DFT results

tetragonal BaRh2Sb2(1 0 5) (No. 139) | r²SCAN | work function: 3.18 eV
orthorhombic BiSn2Te3(0 1 0) (No. 63) | r2SCAN+rVV10 | work function: 4.12 eV